Computed values

MeCpH adsorbed on Ru(0001), MeCpH: 1-methylcyclopentadiene by optB88-vdW//rev-vdW-DF2 (remark: the same calculation in rev-vdW-DF2 missed its lab check) => adsorption energy E_ads (negative = bound) -2.25 eV, reaction energy of formation from gaseous CH4 and gaseous H2 4.19 eV
CF3 adsorbed on fluorinated monoclinic HfO2(-111), with 18.3 F per nm², coverage 0.76 per nm², intact by r2SCAN+rVV10 (remark: not checked against measurements; the surface is metastable, as it has a lower form) => adsorption energy (negative if bound) -0.32 eV